DFT results

formula & symmetry & system & method & remark & result \\
\hline
monoclinic Zn$_{2}$MgSSe$_{2}$ & Cm, monoclinic & - & DFT-HSE06 & - & volume 23.0 Å³/atom \\
orthorhombic Sn$_{2}$GaAu$_{2}$ & Cmc2$_{1}$, orthorhombic & gallium-site indium (InGa), 1/6 substitution & DFT-r2SCAN & - & DOS near E$_{F}$ (about ±0.4 eV) 0.270 states/eV per atom \\
monoclinic Sn$_{3}$Ba$_{2}$O$_{8}$(110) surface & C2/m, monoclinic & 5.7 Å slab & optPBE-vdW & doubtful: it includes the strain energy of another functional's geometry & surface energy γ 0.87 J/m² \\
rhombohedral BiInO$_{2}$(11$\bar{2}$0) surface & R$\bar{3}$m, rhombohedral & 8.4 Å slab & HISS & doubtful: it includes the strain energy of another functional's geometry & surface energy γ 0.92 J/m² \\